First-principles data

[r2SCAN+rVV10] BiAgBr4 (P2/c, No. 13): magnetic moment per atom = 0.00 μB/atom
[DFT-HSE06] Ti7ZrLa8Sb8O48 (P312, No. 149): magnetic moment per atom = 0.00 μB/atom
[r2SCAN+rVV10] InCa3P3 (Pnma, No. 62): magnetic moment per atom = 0.00 μB/atom
[DFT-r2SCAN] Ga2Cu2Te3S (C2, No. 5): magnetic moment per atom = 0.00 μB/atom
[DFT-HSE06] CaPb15Zr16O48 (Imm2): magnetic moment per atom = 0.00 μB/atom
[DFT-r2SCAN] Ta11O2 (P1, No. 1): magnetic moment per atom = 0.00 μB/atom
[r2SCAN+rVV10] TiZr2N3 (Immm, No. 71): magnetic moment per atom = 0.00 μB/atom
[DFT-r2SCAN] AgPdY (Cmcm, No. 63): magnetic moment per atom = 0.00 μB/atom
[DFT-r2SCAN] Zn3Ca (Cmcm, No. 63): magnetic moment per atom = 0.00 μB/atom
[r2SCAN+rVV10] VSn3Ag8Te4S8 (Fmm2, No. 42): magnetic moment per atom = 0.00 μB/atom
[DFT-r2SCAN] La3SiO2N3 (Fmm2, No. 42): magnetic moment per atom = 0.00 μB/atom
[r2SCAN+rVV10] NiLi2OF2 (P4/nmm, No. 129): magnetic moment per atom = 0.00 μB/atom
[DFT-r2SCAN] PdMg4Sr (Pmma, No. 51): magnetic moment per atom = 0.00 μB/atom
[r2SCANh] La32PN31 (P4mm, No. 99): magnetic moment per atom = 0.00 μB/atom
[DFT-r2SCAN] AuPd15Sb4 (P4/mmm, No. 123): magnetic moment per atom = 0.00 μB/atom
[DFT-PBEsol] epsilon-Fe2N-type W2C: magnetic moment per atom = 0.00 μB/atom